First-principles data

Crystal; System; Functional; Remark; E_seg(La) relative to mid-slab sites (negative if the segregated site is preferred) [eV per La]
unsupported ultrathin film of rutile-phase TiO2 (P42/mnm) consisting of 6 cation planes parallel to (110); 2×1 cell, bare, 2 La on Ti sites and 1 O vacancy per 38 Å² cell, dopants in the outermost cation layer; PBEsol on r2SCAN+rVV10 geometries; the same calculation in r2SCAN+rVV10 missed its lab check; -0.254
a free-standing (101) film of 6 cation layers cut from tetragonal (P42/nmc) ZrO2; indexed on a 3.6 × 3.6 × 5.2 Å cell, with 2 H2O taken up on each face, doped with 2 La for Zr and 1 O vacancy per 45 Å² cell, dopants in the outermost cation layer; LDA on r2SCAN+rVV10 geometries; "the same calculation in r2SCAN+rVV10 missed its lab check; includes a lasting rearrangement of the host"; -0.886
vacuum-separated HfO2 (-111) slab containing 6 cation layers and constructed from the monoclinic structure (space group P21/c); 2×1 cell, bare, 2 La on Hf sites and 1 O vacancy per 87 Å² cell, dopants in the outermost cation layer; r2SCAN+rVV10; this method missed its lab check; -1.984